- scission of a ring bond in cyclo[CCCH2CHCCCHCH]*, yielding CCH2CHCCCHCHC*, on Ir(100): harmonic transition-state theory on RPBE//rev-vdW-DF2 log10(k_f/s⁻¹) at 200 °C 1.3, log10(k_f/s⁻¹) at 300 °C 3.5, log10(k_f/s⁻¹) at 400 °C 5.0, log10(k_rev/s⁻¹) at 300 °C -4.0
- reaction Rh(EtCp)(cod)* → Rh(EtCp)* + cod* on Rh(111) precovered with 5.7 CO per nm², 1.57 nm² cell, cod: 1,5-cyclooctadiene: harmonic transition-state theory on RPBE//rev-vdW-DF2 (remark: the barrier may be too high, as the path starts above the reactants' lowest state; DFT didn't follow the whole path; may be too fast, as any rise to the separated fragments isn't counted) log10(k_f/s⁻¹) at 200 °C -12.3, log10(k_f/s⁻¹) at 300 °C -7.9, log10(k_f/s⁻¹) at 400 °C -4.8
- BH2N(C(CH3)(NCH3))(CH3)* → BHN(C(CH3)(NCH3))(CH3)* + H* on the Ru(10-11) surface: harmonic transition-state theory on rev-vdW-DF2 (remark: this method missed its lab check on barriers; a lower, chelated state may have been missed) log10(k_f/s⁻¹) at 200 °C 12.0, log10(k_f/s⁻¹) at 300 °C 12.3, log10(k_f/s⁻¹) at 400 °C 12.4
- *Mo(CH2CHCHCH2)3 → *Mo(CH2CHCHCH2)2(CH2CHCCH2) + *H over Mo(110): harmonic transition-state theory on rev-vdW-DF2 (remark: this method missed its lab check on barriers; the barrier may be far too high, as the path may not begin at the reactant's lowest pose) log10(k_f/s⁻¹) at 200 °C 5.5, log10(k_f/s⁻¹) at 300 °C 7.1, log10(k_f/s⁻¹) at 400 °C 8.1
- cleavage of SiH2I2* into SiH2I* + I* on a tetragonal MoSi2(112) slab terminated by Si and pre-covered by 9.7 CO per nm², 1.24 nm² cell: harmonic transition-state theory on RPBE//rev-vdW-DF2 (remark: the surface itself rearranges; the layer rearranges into a lower form than its reference; an adsorbed state may be short-lived; the layer has a lower arrangement that the search missed; the barrier may be too high, as the path starts above the reactants' lowest state; counts from the reactant's rearranged layer; the top may be too high, as its layer is in a higher form than the reactant's; may include a further rebuilding of the surface; the reactant is unbound in this method, so this means little) log10(k_f/s⁻¹) at 200 °C -14.5, log10(k_f/s⁻¹) at 300 °C -9.9, log10(k_f/s⁻¹) at 400 °C -6.6